{"compound": "gas-phase oxygen transfer Rh(Me-amd)(CO)2 + N2O → RhO(Me-amd)(CO)2 + N2", "system": "Me-amd: N,N'-dimethylacetamidinate", "method": "PBE0-D3(BJ)//ωB97X-D3(BJ)", "remark": "the same calculation in ωB97M-V missed its lab check on transition metals' reaction enthalpies; a species has a lower, rearranged form", "reaction enthalpy ΔHr (298 K) [kJ mol⁻¹]": 85.7}
{"compound": "gas-phase conversion of IrF₅I to IrF₄I₂ via protonolysis by HI with release of HF", "method": "CCSD(T)//ωB97X-D3(BJ)", "remark": "the same calculation in ωB97M-V missed its lab check on transition metals' reaction enthalpies; a species has a lower, rearranged form; strong spin-orbit coupling is left out", "reaction enthalpy ΔHr (298 K) [kJ mol⁻¹]": -101.1}